We ran r2SCAN meta-GGA on the (100) surface of Cs₂PbZnO₄ (I4̄, tetragonal) (remark: may be polar) and found that its surface energy is 0.83 J/m2. When the (103) surface of Fe₂CoNi₂Pt (P4/mmm, tetragonal) is calculated with r2SCAN meta-GGA, the surface energy is 2.01 J/m2. We ran r2SCAN meta-GGA on the (010) surface of Ca₂Ni₂O₅ (Pbam, orthorhombic) and found that its surface energy is 0.88 J/m2. We ran r2SCAN meta-GGA on the (110) surface of cubic Lu₂Ge₂O₇ (remark: may be polar) and found that its surface energy is 1.78 J/m2. We ran r2SCAN meta-GGA on the (100) surface of Ni₃SnN (Pm3̄m, cubic) (ISPIN = 1) and found that its surface energy is 0.81 J/m2. We ran DFT (PBEsol) on the (100) surface of HfSb (P2₁3, cubic) and found that its surface energy is 1.31 J/m2. When the (111̄) surface of RhBi₂ (P2₁/c, monoclinic) is calculated with r2SCAN+rVV10, the surface energy is 1.06 J/m2. We ran r2SCAN meta-GGA on the (101̄0) surface of RbBaNiIrO₆ (R3̄m, rhombohedral) (remark: may be polar) and found that its surface energy is 0.73 J/m2. We ran r2SCAN meta-GGA on the (101̄2) surface of ordered Hf₀.₅Zr₀.₅O (P6̄, hexagonal) and found that its surface energy is 1.66 J/m2. We ran r2SCAN meta-GGA on the (210) surface of TlAuS₂ (P4/mbm, tetragonal) and found that its surface energy is 0.24 J/m2. When the (110) surface of ordered ZnSe₀.₅S₀.₅ (Pna2₁, orthorhombic) is calculated with r2SCAN meta-GGA, the surface energy is 0.44 J/m2. When the (211) surface of ZrNb₃Fe₈ (P4̄m2, tetragonal) is calculated with r2SCAN meta-GGA, the surface energy is 2.59 J/m2.